Simulation summary

ditantalum carbide [P-3m1], Ga_C; PBEsol on r2SCAN geometries (remark: not checked against measurements); dissolution energy of Ga with bulk Ga and diamond as reference states: 5.58 eV
moly disilicide [I4/mmm], In_Si, rich limits from the elemental reference phases or the onset of spontaneous vacancy formation, neglecting secondary compound phases; r2SCAN (remark: not checked against measurements; may not be converged with the cell's size); solution energy of In under Mo-rich conditions, relative to bulk In: 1.52 eV; solution energy of In under Si-rich conditions, relative to bulk In: 2.22 eV